| compound | system | theory | remark | core-level Ru 3d5/2 binding-energy shift (relative to the substrate's own line) [eV] |
|---|---|---|---|---|
| pristine RuAl (110) facet | surface Ru atom (bonded to 6 Al and 4 Ru, and to I of the adsorbate; 0.1 Å above the adsorbate-free surface's top heavy atom; one of 2 alike) beside reacted HI (split into I (on Ru) and H (on Ru)), coverage 1.00 per nm² | RPBE ΔSCF on r2SCAN+rVV10 geometries | its lab check passed, but had no case like this; other products may be lower | 0.03 |